Computed values

formula, system, functional, remark, most negative segregation energy from an interstitial site in bulk NiAl (negative if segregation is favoured) [eV]
interstitial F atom at the Σ9 (221)[11̄0] symmetric tilt boundary of CsCl-structured NiAl, A = 0.74 nm² per solute, RPBE, not checked against measurements, -2.11